DFT results

ordered TaW0.5Mo0.5P2 (11-20) in P-6m2 (thickness t = 8.1 Å) was studied in HSE06, where its workfunction equals 4.39 eV.

Within HSE06, a film, in (100) orientation, of Al2GaV5 (~9 Å thick ({110} of the parent tetragonal lattice), outermost Al replaced by In) is found to have a workfunction of 4.46 eV.

Ga3MgPt (100) in I4mm (thickness t = 3.8 Å) was studied in MS-B86bl (remark: doubtful), where its workfunction equals 3.54 eV.

AgAu2Zn (110) in P4/mmm (thickness t = 4.2 Å) was studied in BEEF-vdW (remark: doubtful), where its workfunction equals 4.69 eV.

Within MS1, a film, in (100) orientation, of RuSi2Ti2 (slab thickness of about 9 Å, indexed in the ordered cell, Ti atoms nearest the surface replaced with V) is found to have a workfunction of 4.67 eV.

Li substituting for Ge (3-fold site) in a sheet of Ge2SeTe (25% Li) was studied in HSE06 (remark: doubtful: the k-mesh, or the interpolation on it, may be too coarse), where its workfunction equals 4.76 eV.

Within HSE06, the (100) surface of LaRhNiSnAs in P4/nmm (4.3 Å film) is found to have a workfunction of 3.97 eV.

Within r2SCAN+SOC, CuGeTi (010) in Pnma (thickness t = 3.8 Å) is found to have a workfunction of 4.25 eV.

NbTi8 (110) in I4/mmm (thickness t = 12.3 Å) was studied in r2SCAN, where its workfunction equals 4.15 eV.

Within HSE06, Heusler AlTiZr2 (110) (thickness t = 7.2 Å) is found to have a workfunction of 4.01 eV.

BMn2Rh6 (111) in Fm-3m (thickness t = 13.4 Å) was studied in HSE06, where its workfunction equals 4.59 eV.

Within r2SCAN, CoMoTaTi (110) in F-43m (thickness t = 6.5 Å) is found to have a workfunction of 4.57 eV.